crystal  space group  case  method  remark  surface energy [J/m2]
LuF$_3$(11-20)  P-3m1  3.9 Å film  PBEsol  -  0.2
Ru$_2$LaP$_2$(100)  I4/mmm  8.1 Å film  r2SCAN  doubtful: it includes the strain energy of another functional's geometry  1.7
AlGaScN$_3$(11-20)  P3m1  4.6 Å film  PBE  -  2.5
ordered W$_{0.5}$Mo$_{0.5}$O$_2$(010)  Cmmm  7.0 Å film  PET-OMAD-S (machine-learned potential)  -  1.4
In2PSb  R3m  (11-20) surface, 6.6 Å film  SevenNet-0 (machine-learned potential)  -  0.3
wurtzite HgSe  P63mc  (10-10) surface, 11.3 Å film  PBEsol  -  0.2
L11 CuNi(11-20)  -  3.7 Å film  PBEsol  -  2.3
CoRh(001)  C2/m  11.8 Å film  SevenNet-0 (machine-learned potential)  -  1.8